Within GGA-PBEsol, a (11-20)-oriented Cd2SSe surface (space group P3m1) (thickness t = 4.2 Å) is found to have an electron affinity χ of 3.76 eV. Experiment gives bulk ZnS (β, F-43m) a band gap of 3.6 eV (0 K). Within rev-vdW-DF2, the (110) surface of zinc-blende ZnS (space group F-43m) (9.5 Å film) is found to have a theoretical energy gap of 2.26 eV. A free-standing 2D crystal of W2MoS3Se3 (space group Cm) (1 monolayer) was studied in PBE+D3(BJ) (remark: doubtful), where its electron affinity χ equals 3.86 eV. MgZn3S4 (space group Pmn2_1) was studied in GGA-PBEsol, where its unit-cell parameter a equals 3.832 Å, its lattice parameter b equals 13.38 Å, its unit-cell parameter c equals 6.249 Å, its volumetric mass density equals 3.616 g/cm³, its mean NN distance equals 2.334 Å and its shortest interatomic distance equals 2.321 Å. A neutral Si vacancy (site 4 of 5) in Si5C2Ge3 (space group Cm) (30-atom cell) was studied in r²SCAN (remark: doubtful: a label or description may not fit the structure that was computed), where its near-Fermi-level density of states (DOS, window half-width ≈ 0.4 eV) equals 0.158 states/eV per atom. a (11-20)-oriented Ti2TaW3 surface (space group P3m1) (thickness t = 9.0 Å) was studied in LDA, where its near-Fermi-level density of states (DOS, window half-width ≈ 0.2 eV) equals 1.198 states/eV per atom. a (010)-oriented alane surface (space group Pnnm) (thickness t = 7.4 Å) was studied in LDA, where its electron affinity χ equals 4.27 eV. Cu substituting for Pt in L12 Fe3Pt (space group Pm-3m) (1 in 8) was studied in GGA-PBEsol, where its unit-cell parameter a equals 3.661 Å, its mean distance between the dopant and its 12 nearest neighbours equals 2.547 Å and its relative change in volume per atom equals -1.043 %. Within HSE06@PBE, the (11-20) surface of MgCdTe2 (space group R3m) (4.6 Å film) is found to have an electron affinity χ of 3.10 eV. a (010)-oriented K2PtS2 surface (space group Immm) (thickness t = 6.9 Å) was studied in HSE06@PBE, where its electron affinity χ equals 2.22 eV. Within r²SCAN, the (11-20) surface of CuPt-ordered In2AsSb (space group R3m) (8.9 Å film) is found to have an IP of 4.96 eV. Within GGA-PBE, Mg2Cd2Zn3HgTe8 (space group Cm) is found to have a harmonic mean of the directional hole effective masses of 0.196 m_0 and a mixing energy relative to MgCdHg2Te4 and MgCdZn2Te4 in the Pmm2 structure of 1.539 meV/atom.